Computed values

Crystal, Symmetry, System, Method, Remark, Electron effective mass [m_e]
tetragonal MgGaAlTe4, I-4, -, DFT-r2SCAN, -, 0.41
LuAsO4, I41/amd, -, DFT-r2SCAN, -, 0.44
Na2ReBr6, R-3, -, "HSE06 with spin-orbit coupling where it matters, over all directions", without spin-orbit coupling, 4.44
cubic Bi12RuO20, I23, -, "r²SCAN, without spin-orbit coupling, over all directions", -, 1.01
tetragonal In2SnTe, I-42d, -, r²SCAN+rVV10, -, 0.02
orthorhombic Bi3B5O12, Pnma, -, HSE06 with spin-orbit coupling where it matters, -, 2.48
orthorhombic BaIn2Sb4, Pnma, -, "HSE06 with spin-orbit coupling where it matters, over all directions", -, 0.23
rhombohedral InGeTe3, R-3, carriers: electrons, "HSE06 with spin-orbit coupling where it matters, over all directions", -, 0.15
orthorhombic ordered Ga0.2Al0.8Sb, Imm2, -, DFT-r2SCAN, -, 0.22
breyite (CaSiO3), P-1, -, "r²SCAN, without spin-orbit coupling, over all directions", -, 0.51
rhombohedral CsSbF6, R-3, -, "HSE06 with spin-orbit coupling where it matters, over all directions", -, 0.91
tetragonal LaCdAsO, P4/nmm, carriers: electrons, "HSE06 with spin-orbit coupling where it matters, over all directions", -, 0.46
orthorhombic AgInSnS4, Imma, -, "HSE06 with spin-orbit coupling where it matters, over all directions", -, 0.20
orthorhombic SrAg2GeS4, I222, -, "HSE06 with spin-orbit coupling where it matters, over all directions", -, 0.27
orthorhombic Ag2CdGeSe4, Pna21, carriers: electrons, "HSE06 with spin-orbit coupling where it matters, over all directions", -, 0.12
orthorhombic ZnSnN2, Pna21, -, "HSE06 with spin-orbit coupling where it matters, over all directions", -, 0.13